[ωB97M-V//r²SCAN+rVV10 with a CCSD(T) cluster correction] amorphous SiO2 (4.1 OH/nm²), etch step (*O)3Si(OH) + HF(g) + H2O(g) → (*O)3SiF + H2O(g) + H2O(g) (HF replacing OH, with H2O as the proton's relay), initial Si site coordination: 4 O at 1.59/1.61/1.64/1.65 Å, A_cell = 1.45 nm² (remark: not checked against measurements; one patch of a glass that a learned potential made; one site of one small amorphous model; the surface is metastable, as it has a lower form): ΔE_co-ads of the two molecules prior to reaction (negative means binding) = -1.16 eV, overall reaction energy, separated reactants to separated products = -0.30 eV, E(adsorbed products) − E(separated reactants) = -0.89 eV, energy change on desorption of both gaseous products = 0.60 eV
[rev-vdW-DF2//r²SCAN+rVV10] H-covered Si(110) with one adatom bound to each topmost Si, etch step (*Si)(*SiH)2SiH + H2O(g) + H2O(g) → (*Si)(*SiH)2Si(OH) + H2(g) + H2O(g) (H2O replacing H, with a second H2O as the proton's relay), simulation cell of 1.25 nm² (remark: not checked against measurements): pre-reaction coadsorption energy of the two molecules (negative values indicate binding) = -0.49 eV, overall reaction energy (isolated reactants to isolated products) = -0.61 eV, final-state energy relative to the separated reactants (products still adsorbed) = -0.91 eV, ΔE for desorbing both volatile reaction products = 0.30 eV